First-principles data

Within HSE06-D3(BJ)//r²SCAN+rVV10, the reaction InCl3(THF)2* + 3 H* (on O) → In vacancy holding 3 H + InCl3(THF)2(g) at a top In atom (originally bonded to 5 O) on In₂O₃ (bixbyite), (111) surface, no adsorbates (1.78 nm² surface cell) (remark: not checked against measurements; a state may be metastable) is found to have a desorption energy (E_des) of the etch product of 2.99 eV.
Within r²SCAN+rVV10, the reaction In(en)* + 3 F* → In vacancy + InF3(en)(g) (en = ethylenediamine) at a top In atom (originally bonded to 6 F) on (011̄2) InF₃ surface (1.17 nm² surface cell) (remark: not checked against measurements) is found to have a desorption energy (E_des) of the etch product of 5.30 eV.